Simulation summary

Ag4Se2F (space group Cmcm, #63) was studied in r²SCAN, where its interband ε2 (3 eV) equals 6.2 and its interband ε2 (5 eV) equals 6.0.

Within r²SCAN, NbVPd2 (space group P4/mmm) is found to have an interband ε2 (0.5 eV) of 90, an interband ε2 (0.75 eV) of 69, an interband ε2 (1 eV) of 52, an interband ε2 (1.25 eV) of 38, an interband ε2 (1.5 eV) of 30 and an interband ε2 (2 eV) of 22.

Within r²SCAN, CaPdGa (space group Pbcm, #57) is found to have an interband ε2 (3 eV) of 6.1 and an interband ε2 (5 eV) of 5.9.

Within r²SCAN, Fe4CoRhSi2 (space group P-4m2, #115) is found to have an interband ε2 (3 eV) of 13 and an interband ε2 (5 eV) of 8.4.

MgAu3Zn3 (space group R-3) was studied in r²SCAN, where its interband ε2 (0.5 eV) equals 76, its interband ε2 (0.75 eV) equals 53, its interband ε2 (1 eV) equals 37, its interband ε2 (1.25 eV) equals 32, its interband ε2 (1.5 eV) equals 29 and its interband ε2 (2 eV) equals 25.

Cu3Ag (space group Pmmm, #47) was studied in r²SCAN, where its interband ε2 (3 eV) equals 5.9 and its interband ε2 (5 eV) equals 5.0.

Mg2PtGa2 (space group C2/m, #12) was studied in r²SCAN, where its interband ε2 (0.5 eV) equals 80, its interband ε2 (0.75 eV) equals 56, its interband ε2 (1 eV) equals 40, its interband ε2 (1.25 eV) equals 28, its interband ε2 (1.5 eV) equals 21 and its interband ε2 (2 eV) equals 15.

La2Ni4CuP3 (space group P-4m2, #115) was studied in r²SCAN, where its interband ε2 (0.5 eV) equals 62, its interband ε2 (0.75 eV) equals 33, its interband ε2 (1 eV) equals 21, its interband ε2 (1.25 eV) equals 20, its interband ε2 (1.5 eV) equals 20 and its interband ε2 (2 eV) equals 15.

Within r²SCAN, Pd2PtSn (space group F-43m, #216) is found to have an interband ε2 (0.5 eV) of 50, an interband ε2 (0.75 eV) of 14, an interband ε2 (1 eV) of 9.7, an interband ε2 (1.25 eV) of 12, an interband ε2 (1.5 eV) of 13 and an interband ε2 (2 eV) of 9.6.

Sr2Pd4GeAs3 (space group P-4m2, #115) was studied in r²SCAN, where its interband ε2 (0.5 eV) equals 65, its interband ε2 (0.75 eV) equals 40, its interband ε2 (1 eV) equals 29, its interband ε2 (1.25 eV) equals 22, its interband ε2 (1.5 eV) equals 16 and its interband ε2 (2 eV) equals 8.0.

Au7Sn (space group C2/m, #12) was studied in r²SCAN, where its interband ε2 (3 eV) equals 8.4 and its interband ε2 (5 eV) equals 5.2.

NbMoGe (space group Pnma, #62) was studied in r²SCAN, where its interband ε2 (0.5 eV) equals 92, its interband ε2 (0.75 eV) equals 61, its interband ε2 (1 eV) equals 38, its interband ε2 (1.25 eV) equals 29, its interband ε2 (1.5 eV) equals 26 and its interband ε2 (2 eV) equals 23.

LaAmO4 (space group R-3m) was studied in r²SCAN, where its interband ε2 (0.5 eV) equals 9.9, its interband ε2 (0.75 eV) equals 3.1, its interband ε2 (1 eV) equals 5.3, its interband ε2 (1.25 eV) equals 3.9, its interband ε2 (1.5 eV) equals 6.1 and its interband ε2 (2 eV) equals 4.4.

La3Au9Sn2 (space group Immm, #71) was studied in r²SCAN, where its interband ε2 (3 eV) equals 9.0 and its interband ε2 (5 eV) equals 6.6.

Within r²SCAN, CaMg2Pd2Sn2 (space group R-3m, #166) is found to have an interband ε2 (3 eV) of 8.5 and an interband ε2 (5 eV) of 5.9.

TaW3Mo4 (space group Pmmm, #47) was studied in r²SCAN, where its interband ε2 (3 eV) equals 24 and its interband ε2 (5 eV) equals 23.